DFT results

clean (001) surface of monoclinic WO₃, ordered monolayer of the thiol C12H23F3S (R-SH → RS* + H*, R = 12,12,12-trifluorododecyl, H* on a surface anion)
functional: rev-vdW-DF2
remark: this kind of calculation missed its lab check; at one density or more, protons moved, so the layer isn't quite the equation's product
more stable of the coverages 1.84 and 3.69 by energy per molecule: 3.69 molecules/nm²

pristine (101) face of TiO₂ in the anatase structure, ordered monolayer of the phosphonic acid C18H39O3P (R-PO(OH)2 → RPO3H* + H*, R = octadecyl, H* on a surface anion), grafting density 2.58 molecules/nm², 1 per simulation cell
functional: BEEF-vdW on rev-vdW-DF2 geometries
remark: this kind of calculation missed its lab check; such changes were mostly too negative
change in work function after coating, taken as the vacuum-level step with band bending neglected: -1.29 eV

Co adatom on Al(111)
functional: transition-state theory on PBEsol with r²SCAN+rVV10's prefactor
remark: the same calculation in r2SCAN+rVV10 missed its lab check on barriers; functionals disagree on its spin
hopping rate per path in the easiest direction at 25 °C: 1.2e+09 s⁻¹
hopping rate per path in the easiest direction at 100 °C: 5.9e+09 s⁻¹
hopping rate per path in the easiest direction at 250 °C: 3.7e+10 s⁻¹
hopping rate per path in the easiest direction at 400 °C: 1e+11 s⁻¹

perovskite-phase SrTiO₃ with Zr occupying 1 of the Ti sites in 4 formula units, P1 phase, (111) thin film with -2% in-plane biaxial strain, axes a_pc ≤ b_pc ≤ c_pc
functional: PBEsol on r²SCAN+rVV10 geometries
remark: this method missed its lab check; for one orientation of the dopants
aa component of the electronic dielectric tensor: 5.74
bb component of the electronic dielectric tensor: 5.76
ε_∞ along c: 5.64

gaseous Sn(NiPr2)4
functional: PBE0-D3(BJ)
permanent dipole moment: 0.59 D
energy of the highest occupied molecular orbital: -5.71 eV
calculated HOMO–LUMO gap: 5.45 eV
ZPE: 2053.8 kJ mol⁻¹
molar entropy under standard conditions of pressure, 298 K: 936 J/(mol K)
ω of the strongest IR band (harmonic): 3120 cm^-1

amorphous InGaZnO₄ with a low mass density of 4.75 g cm⁻³, O atom (bonded to 2 In, 1 Ga and 1 Zn; 3.06 Å from the defect) at interstitial H (charge -1; as a hydroxyl; nearest metals Zn at 2.5 Å, In at 2.6 Å, Zn at 2.6 Å, In at 3.0 Å and Zn at 3.0 Å)
functional: r2SCAN
remark: such values missed their lab check; a learned potential made the glass; it may ionize in a larger cell; metals trap two of the electrons, and in HSE06 such forms are almost never as stable as charge +1
¹⁷O quadrupolar coupling constant C_Q: -2.52 MHz
quadrupolar asymmetry parameter η_Q: 0.62

methylated amorphous SiO2 (a model of SiOCH), with 2.8 Si-CH3 and 1.4 OH per nm², chlorotrimethylsilane adsorbed, 1.45 nm² cell
functional: transition-state theory on HSE06-D3(BJ)//r²SCAN+rVV10
remark: not checked against measurements; one patch of a glass that a learned potential made; the slab may have a lower form
Arrhenius activation energy of molecular desorption at 250 °C: 0.62 eV
log10 of the rate coefficient for molecular desorption in s⁻¹ at 150 °C: 8.9
log10 of the rate coefficient for molecular desorption in s⁻¹ at 250 °C: 10.3
log10 of the rate coefficient for molecular desorption in s⁻¹ at 350 °C: 11.3
log10 of the rate coefficient for molecular desorption in s⁻¹ at 450 °C: 11.9

tetragonal BaTiO₃(001) film (space group P4mm) between two short-circuited RuO₂-terminated SrRuO₃(001) electrodes, single-domain BaO-terminated slab, 17 cation layers thick, cubic perovskite SrRuO₃ constrained to the slab's in-plane lattice, abrupt contacts
functional: r²SCAN+rVV10
remark: the same calculation in HSE06 missed its lab check; sensitive to spin
electron barrier height for polarization directed away from the interface: 1.07 eV
φ_Bn at the interface where P points from the film into the electrode: 0.31 eV
p-type Schottky barrier with polarisation pointing away from the interface: 1.13 eV
depth of the valence-band maximum below the electrode Fermi level (P toward the interface): 1.89 eV